| Compound | Symmetry | Case | Theory | Remark | Result |
|---|---|---|---|---|---|
| beta-Ga2O3 | C2/m | P on O's site, on the O site with 3 Ga neighbours at a mean 1.87 Å, net spin 1 μB at charge +2 and 0 μB at charge +1, in a metastable form at charge +2 | HSE06 + one-dimensional multiphonon theory | one charge is never the lowest (negative U); other routes probably dominate; such values missed their lab check badly, and real capture can be far faster | σn (direct multiphonon, 300 K, q = +2) 1.2e-22 cm²; σn (direct multiphonon, 150 K, q = +2) 5.9e-24 cm²; σn (direct multiphonon, 450 K, q = +2) 2.1e-21 cm²; nonradiative electron capture coefficient at 300 K, direct multiphonon emission, for a center initially in charge state +2 2.7e-15 cm³/s; activation energy of the electron capture cross-section near 300 K, charge state +2 0.17 eV |
| anatase TiO₂ | I4₁/amd, #141 | Ti vacancy defect, net spin 2 μB at charge 0 and 1 μB at charge -1, in a metastable form at charge 0 | r2SCAN + one-dimensional multiphonon theory with HSE06 coupling | one charge is never the lowest (negative U); one vibration describes it poorly; the host also self-traps holes; from an extrapolated curve; such values missed their lab check badly, and real capture can be far faster | σp(T = 300 K) for direct multiphonon capture of a hole at a defect of charge -1 5.8e-16 cm² |
| monoclinic HfO₂ | P2₁/c, #14 | oxygen divacancy (Vac_O–Vac_O), on the O site with 4 Hf neighbours at a mean 2.20 Å and the O site with 3 Hf neighbours at a mean 2.08 Å, net spin 0 μB at charge +2 and 1 μB at charge +1, in a metastable form at charge +2 | HSE06 + one-dimensional multiphonon theory | the pair isn't bound at some charges; other routes probably dominate; depends on where the coupling is taken; such values missed their lab check badly, and real capture can be far faster | σn (direct multiphonon, 300 K, q = +2) 1.4e-18 cm²; σn (direct multiphonon, 150 K, q = +2) 3.6e-19 cm²; σn (direct multiphonon, 450 K, q = +2) 6.2e-18 cm²; nonradiative electron capture coefficient at 300 K, direct multiphonon emission, for a center initially in charge state +2 1.3e-11 cm³/s; activation energy of the electron capture cross-section near 300 K, charge state +2 0.08 eV |
| β-SiC | - | Al substituting for Si, net spin 1 μB at charge 0 and 0 μB at charge -1 | HSE06 + one-dimensional multiphonon theory | from an extrapolated curve; near or past the s-wave limit, so it only shows fast capture; such values missed their lab check badly, and real capture can be far faster | σp(T = 300 K) for direct multiphonon capture of a hole at a defect of charge -1 8e-13 cm²; σp(T = 150 K) for direct multiphonon capture of a hole at a defect of charge -1 1.6e-12 cm²; σp(T = 450 K) for direct multiphonon capture of a hole at a defect of charge -1 5.1e-13 cm²; Cp (300 K, direct multiphonon capture, defect charge q = -1 before capture) 7.1e-06 cm³/s; activation energy of the hole capture cross section near 300 K for charge state -1 -0.03 eV |
| monoclinic ZrO₂ | - | Ir substituting for Zr, net spin 1 μB at charge 0 and 0 μB at charge -1 | r2SCAN + one-dimensional multiphonon theory with HSE06 coupling | the host also self-traps holes; from an extrapolated curve; other routes probably dominate; such values missed their lab check badly, and real capture can be far faster | σp(T = 300 K) for direct multiphonon capture of a hole at a defect of charge -1 7.5e-20 cm² |
| wurtzite GaN | P63mc | Be on Ga's site next to Zn on Ga's site, net spin 1 μB at charge -1 and 0 μB at charge -2 | HISS + one-dimensional multiphonon theory with HSE06 coupling | the pair isn't bound at some charges; such values missed their lab check badly, and real capture can be far faster | σn (direct multiphonon, 300 K, q = -1) 1.5e-23 cm² |
| tetragonal SrTiO3 | I4/mcm | vacancy of Sr, net spin 1 μB at charge -1 and 0 μB at charge -2 | HISS + one-dimensional multiphonon theory with HSE06 coupling | one charge is never the lowest (negative U); depends on the cell's size; may include a distortion of the host itself; from an extrapolated curve; other routes probably dominate; such values missed their lab check badly, and real capture can be far faster | σp(T = 300 K) for direct multiphonon capture of a hole at a defect of charge -2 4.4e-16 cm² |
| β-Si₃N₄ | P6₃/m, #176 | vacancy–C complex (Vac_N–C_N), on the N site with 3 Si neighbours at a mean 1.73 Å and the N site with 3 Si neighbours at a mean 1.74 Å, net spin 0 μB at charge +2 and 1 μB at charge +1, in a metastable form at charge +1 | HISS + one-dimensional multiphonon theory with HSE06 coupling | one charge is never the lowest (negative U); such values missed their lab check badly, and real capture can be far faster | σp(T = 300 K) for direct multiphonon capture of a hole at a defect of charge +1 4.3e-18 cm² |
| alpha-Al₂O₃ | - | vacancy–C complex (Vac_O–C_O), net spin 1 μB at charge -1 and 0 μB at charge -2, in a metastable form at charge -1 | HISS + one-dimensional multiphonon theory with HSE06 coupling | such values missed their lab check badly, and real capture can be far faster | σn (direct multiphonon, 300 K, q = -1) 3.3e-23 cm² |
| α-quartz SiO₂ | P3₂21, #154 | P–Mg complex (P_Si–Mg_Si), net spin 1 μB at charge +2 and 0 μB at charge +1 | HISS + one-dimensional multiphonon theory with HSE06 coupling | it has rearranged away from the named sites; the repulsion is overstated; such values missed their lab check badly, and real capture can be far faster | σp(T = 300 K) for direct multiphonon capture of a hole at a defect of charge +1 1.4e-24 cm² |
| zinc-blende ZnSe | F4̄3m, #216 | Cu substituting for Zn, net spin 1 μB at charge 0 and 0 μB at charge -1 | HISS + one-dimensional multiphonon theory with HSE06 coupling | from an extrapolated curve; other routes probably dominate; such values missed their lab check badly, and real capture can be far faster | σp(T = 300 K) for direct multiphonon capture of a hole at a defect of charge -1 1.5e-17 cm² |
| InGaZnO₄ | P2/m, #10 | vacancy–W complex (Vac_Zn–W_In), with its cations ordered, on the In site with 6 O neighbours at a mean 2.19 Å, net spin 1 μB at charge +2 and 0 μB at charge +1 | HSE06 + one-dimensional multiphonon theory | the carrier changes its orbital on the way; such values missed their lab check badly, and real capture can be far faster | σp(T = 300 K) for direct multiphonon capture of a hole at a defect of charge +1 8.8e-21 cm²; σp(T = 150 K) for direct multiphonon capture of a hole at a defect of charge +1 2e-23 cm²; σp(T = 450 K) for direct multiphonon capture of a hole at a defect of charge +1 1.2e-19 cm²; Cp (300 K, direct multiphonon capture, defect charge q = +1 before capture) 7.1e-14 cm³/s; activation energy of the hole capture cross section near 300 K for charge state +1 0.19 eV |
| wurtzite AlN | P63mc | Ir on Al's site, net spin 3 μB at charge -1 and 2 μB at charge -2 | HISS + one-dimensional multiphonon theory with HSE06 coupling | the carrier changes its orbital on the way; from an extrapolated curve; such values missed their lab check badly, and real capture can be far faster | σn (direct multiphonon, 300 K, q = -1) 7.5e-18 cm² |
| diamond cubic Si | - | Pt–B complex (Pt_Si–B_Si), net spin 0 μB at charge +1 and 1 μB at charge 0 | HISS + one-dimensional multiphonon theory with HSE06 coupling | other routes probably dominate; such values missed their lab check badly, and real capture can be far faster | σp(T = 300 K) for direct multiphonon capture of a hole at a defect of charge 0 5.7e-17 cm² |
| zinc-blende GaAs | F-43m | Zn on Ga's site next to a vacancy of As, net spin 1 μB at charge -1 and 0 μB at charge -2 | r2SCAN + one-dimensional multiphonon theory with HSE06 coupling | one charge is never the lowest (negative U); one vibration describes it poorly; such values missed their lab check badly, and real capture can be far faster | σn (direct multiphonon, 300 K, q = -1) 2.5e-17 cm² |
| wurtzite ZnO | P6₃mc, #186 | H–vacancy complex (Hᵢ–Vac_Zn), net spin 1 μB at charge 0 and 0 μB at charge -1 | HSE06 + one-dimensional multiphonon theory | such values missed their lab check badly, and real capture can be far faster | σn (direct multiphonon, 300 K, q = 0) 2.9e-19 cm²; σn (direct multiphonon, 150 K, q = 0) 2.8e-20 cm²; σn (direct multiphonon, 450 K, q = 0) 1.3e-18 cm²; nonradiative electron capture coefficient at 300 K, direct multiphonon emission, for a center initially in charge state 0 6.9e-12 cm³/s; activation energy of the electron capture cross-section near 300 K, charge state 0 0.10 eV |
| ceria (CeO2) | Fm-3m | Sc on Ce's site, net spin 2 μB at charge +1 and 1 μB at charge 0 | DD-r2SCAN + one-dimensional multiphonon theory with HSE06 coupling | the same atoms are lower as another defect; the carrier changes its orbital on the way; from an extrapolated curve; such values missed their lab check badly, and real capture can be far faster | σp(T = 300 K) for direct multiphonon capture of a hole at a defect of charge 0 1.9e-14 cm² |
| HfZrO₄ | Pc, #7 | Sb substituting for Hf, net spin 0 μB at charge -3 and 1 μB at charge -4, in a metastable form at charge -4 | DD-r2SCAN + one-dimensional multiphonon theory with HSE06 coupling | one charge is never the lowest (negative U); the same atoms are lower as another defect; from an extrapolated curve; the repulsion is overstated; such values missed their lab check badly, and real capture can be far faster | σn (direct multiphonon, 300 K, q = -3) 6.1e-23 cm² |
| bixbyite Y₂O₃ | - | Bi substituting for Y, on the Y site with 6 O neighbours at a mean 2.28 Å, net spin 1 μB at charge +1 and 0 μB at charge 0 | HISS + one-dimensional multiphonon theory with HSE06 coupling | one charge is never the lowest (negative U); the host also self-traps holes; such values missed their lab check badly, and real capture can be far faster | σp(T = 300 K) for direct multiphonon capture of a hole at a defect of charge 0 2.9e-18 cm² |
| hafnon (HfSiO₄) | - | Ti substituting for Hf, net spin 1 μB at charge -1 and 2 μB at charge -2 | DD-r2SCAN + one-dimensional multiphonon theory with HSE06 coupling | the carrier changes its orbital on the way; from an extrapolated curve; the repulsion is overstated; such values missed their lab check badly, and real capture can be far faster | σn (direct multiphonon, 300 K, q = -1) 1.1e-19 cm² |
| cubic In₂O₃ | - | vacancy–Sn complex (Vac_In–Sn_In), on the In site with 6 O neighbours at a mean 2.18 Å and the In site with 6 O neighbours at a mean 2.19 Å, net spin 1 μB at charge -1 and 0 μB at charge -2, in a metastable form at charge -2 | r2SCAN + one-dimensional multiphonon theory with HSE06 coupling | one charge is never the lowest (negative U); such values missed their lab check badly, and real capture can be far faster | σn (direct multiphonon, 300 K, q = -1) 3.4e-17 cm² |